Compound, Symmetry, Theory, Result
monoclinic Np3Hg2CsCl12, C2/m, r2SCAN+U, Np–Cl nearest-neighbor distance 2.51 Å; nearest-neighbour spacing d(Hg–Hg) 2.98 Å; Cs–Cl nearest-neighbor distance 3.57 Å
monoclinic K3PuP2O8, P21/m, r2SCAN, P–O nearest-neighbor distance 1.52 Å; Pu–O nearest-neighbor distance 2.36 Å; K–O nearest-neighbor distance 2.64 Å
cubic CuPtLaCa, F-43m, r2SCAN, Ca–Cu nearest-neighbor distance 3.09 Å; Ca–Pt nearest-neighbor distance 3.09 Å; La–Pt nearest-neighbor distance 3.09 Å
orthorhombic AuAg3, Pmmn, r2SCAN, Ag–Au nearest-neighbor distance 2.88 Å; nearest-neighbour spacing d(Ag–Ag) 2.89 Å
trigonal K3TlSe2O6, P-3, r2SCAN, Se–O nearest-neighbor distance 1.70 Å; K–O nearest-neighbor distance 2.75 Å; Tl–O nearest-neighbor distance 2.76 Å
VCrIrSi, F-43m, r2SCAN, Cr–Si nearest-neighbor distance 2.53 Å; V–Cr nearest-neighbor distance 2.53 Å; V–Ir nearest-neighbor distance 2.53 Å
monoclinic ZrAuKTe3, P21/m, r2SCAN+rVV10, Au–Te nearest-neighbor distance 2.71 Å; Zr–Te nearest-neighbor distance 2.84 Å; K–Te nearest-neighbor distance 3.46 Å
orthorhombic WBa3O5I2, Cmcm, r2SCAN, W–O nearest-neighbor distance 1.72 Å; Ba–O nearest-neighbor distance 2.64 Å; Ba–I nearest-neighbor distance 3.48 Å; O–I nearest-neighbor distance 3.50 Å
orthorhombic Ca6Ge5N2, Pmmn, r2SCAN, Ge–N nearest-neighbor distance 1.89 Å; Ca–N nearest-neighbor distance 2.26 Å; nearest-neighbour spacing d(Ge–Ge) 2.50 Å; Ca–Ge nearest-neighbor distance 2.88 Å
tetragonal PtRu3Y4, P4/mmm, r2SCAN, Y–Ru nearest-neighbor distance 2.94 Å; Y–Pt nearest-neighbor distance 2.97 Å
tetragonal ZnRu5Nb2B2, P4/mbm, r2SCAN, Ru–B nearest-neighbor distance 2.16 Å; Ru–Zn nearest-neighbor distance 2.57 Å; Nb–B nearest-neighbor distance 2.58 Å
rhombohedral Zn2Mg15Ba2, R-3m, r2SCAN, nearest-neighbour spacing d(Zn–Zn) 2.73 Å; nearest-neighbour spacing d(Mg–Mg) 3.00 Å; Ba–Mg nearest-neighbor distance 3.75 Å
monoclinic Zn11RuHf, C2/m, r2SCAN, nearest-neighbour spacing d(Zn–Zn) 2.50 Å; Ru–Zn nearest-neighbor distance 2.54 Å; Hf–Zn nearest-neighbor distance 3.02 Å
triclinic C9H15NOS, P-1, r2SCAN+rVV10, H–O nearest-neighbor distance 1.00 Å; C–H nearest-neighbor distance 1.08 Å; nearest-neighbour spacing d(C–C) 1.37 Å; C–N nearest-neighbor distance 1.46 Å; C–S nearest-neighbor distance 1.71 Å
monoclinic Ga2Mn4Ca5SrO16, Pm, r2SCAN+U, Ga–O nearest-neighbor distance 1.82 Å; Mn–O nearest-neighbor distance 1.91 Å; Ca–O nearest-neighbor distance 2.29 Å; Sr–O nearest-neighbor distance 2.49 Å
AuPb3, I-42m, r2SCAN, Au–Pb nearest-neighbor distance 3.01 Å